{"formula": "bare Co(0001)", "case": "C atom (bonded to 3 H and C; one of 3 alike) of intact adsorbed GaEt3, coverage 1.19 per nm²", "xc": "PBEsol ΔSCF on r2SCAN+rVV10 geometries", "remark": "its lab check passed, but had no case like this; at best metastable, as a reacted form is lower", "core-level C 1s binding energy (from the Fermi level, calibrated to one measured line) [eV]": 284.16}
{"formula": "InGaZnO4", "case": "recoiling O atom, layered, Ga/Zn-ordered structure, axes b < a < c, bonded to 1 Ga and 3 In, 182-atom cell at 0 K, kicked about 3° off [010], 43° from pointing at a bonded neighbour, on a line that passes 0.2 Å from the O atom 3.3 Å ahead, one trajectory after a recoil of 15.7 eV", "xc": "r2SCAN molecular dynamics", "final distance of the struck atom from its site [Å]": 3.7}
{"formula": "theta-Al2O3", "sg": "C2/m", "case": "Hf on Al's site next to Si on Al's site, charge -1, spin 1/2, on the Al site with 4 O at a mean 1.77 Å and the Al site with 6 O at a mean 1.93 Å, about Cs symmetry, nucleus: Al with 6 O at 1.78 to 1.98 Å, 3.08 Å from the atom with the most spin, mean of 2 alike", "xc": "DFT-HSE06", "remark": "the isotropic part lacks core polarization", "principal ²⁷Al hyperfine value (smallest in size) [MHz]": 43.7, "principal ²⁷Al hyperfine value (middle in size) [MHz]": 43.8, "principal ²⁷Al hyperfine value (largest in size) [MHz]": 48.9}
{"formula": "Mg_Hf defect in an a-HfO₂/a-SiO₂ stack between TiN(001) electrodes with 1.7 surplus O/nm²", "case": "2.5 Å from the electrode's outer plane at interface 1 (with the amorphous HfO2), at a site bonded to 1 N + 6 O, 8.6×10¹³ per cm²", "xc": "LAK", "remark": "one site in one model", "number of Bader electrons that the electrode gains from the defect": -0.89, "Bader charge of the Mg atom [e]": 1.75}
{"formula": "SiH₄(ads) → SiH₃(ads) + H(ads) on Rh(111) with 1.3 nm⁻² of preadsorbed hexafluoroacetylacetonate", "case": "1.57 nm² cell, hfac: hexafluoroacetylacetonate", "xc": "harmonic transition-state theory on optB88-vdW//rev-vdW-DF2", "remark": "the same calculation in rev-vdW-DF2 missed its lab check on clean surfaces' barriers; no saddle, as the path falls straight to the products; further bonds break past the saddle", "log10 of the backward rate constant in s⁻¹ (300 °C, per site at unit coverages)": -7.0, "log10 of the reaction probability per collision from the gas (300 °C, if the layer doesn't block it)": -0.1}
{"formula": "5-layer stack of BN in Ab Ba Ac Ca Ac stacking", "case": "sites lettered from the bottom, anions in capitals", "xc": "rev-vdW-DF2", "remark": "not checked against measurements; this method probably binds layers somewhat too strongly", "interlayer binding energy (per interface) [meV/Å²]": 21.20}
{"formula": "OH/H-terminated Ge(100)-(2×1) (one of each per dimer, all OH on the same side of the dimer row)", "case": "surface O atom (bonded to H and Ge, and to Al of the adsorbate; 0.1 Å below the adsorbate-free surface's top heavy atom) beside the adsorbed product of the step O-H* + AlMe2(OiPr) → O-AlMe(OiPr)* + CH4, coverage 0.78 per nm²", "xc": "r2SCAN on r2SCAN+rVV10 geometries", "remark": "the product may have lower forms", "Bader charge of O (ground state) [e]": -1.34, "Bader charge of O (with the core hole, counting its charge) [e]": -0.84}
{"formula": "wurtzite GaN", "sg": "P63mc", "case": "Cd on Ga's site, charge -1", "xc": "DFT-r2SCAN", "Bader charge of N (mean over 4 atoms 2.2 Å from the defect's centre) [e]": -1.59, "Bader charge of Ga (mean over 11 atoms 3.2 Å from the defect's centre) [e]": 1.61}